We ran r²SCAN on LiMnO4 (space group Cmcm) and found that its phonon cutoff frequency is 1046 1/cm, its highest zone-centre LO frequency is 1046 1/cm, its mean phonon frequency is 419 1/cm, its Debye characteristic temperature from the first moment of the phonon spectrum is 804 K, its largest frequency gap in the phonon band structure is 467 1/cm and its vibrational zero-point energy is 77.9 meV per atom.

When B2 InYb is calculated with r²SCAN, the phonon cutoff frequency is 125 1/cm, the mean phonon frequency is 81 1/cm, the Debye characteristic temperature from the first moment of the phonon spectrum is 156 K, the largest frequency gap in the phonon band structure is 0 1/cm, the vibrational zero-point energy is 15.1 meV per atom and the constant-volume specific heat (Cv, 298 K) is 0.171 J/(g K).